Calculated properties

compound & symmetry & system & method & result \\
\hline
orthorhombic TmHf4Ni5 & Cmmm & - & r2SCAN & crystallographic density Dx 11.99 g/cm3; formation energy with respect to competing phases 67 meV atom⁻¹; electronic DOS g(EF) 0.43 per eV per atom \\
trigonal SiB3N4 & P-3m1 & - & PBE & enthalpy of formation -1.03 eV/atom \\
orthorhombic ZrTiW & Imma & - & PBE & enthalpy of formation -0.01 eV/atom \\
LiTlO2 & I41/amd & compare: structure & LDA & V0 (LDA) 11.45 Å³/atom; E_f (LDA) -1.366 eV/atom \\
monoclinic CsCoCl4 & C2/c & - & HSE06 & theoretical band-gap energy 3.32 eV \\
tetragonal Sr2MnFeSn2 & P4/nmm & - & r2SCAN & enthalpy of formation -0.39 eV/atom \\
monoclinic CsCr2F6 & C2 & - & r²SCAN+U & mean atomic volume 18.3 Å³/atom \\
cubic LiUIr2 & Fm-3m & - & PBE & mean atomic volume 17.0 Å³/atom \\